DFT results

## interface between Cd and Ge(111)
r²SCAN with HSE06 band edges results
n-SBH: 0.66 eV
p-SBH: -0.01 eV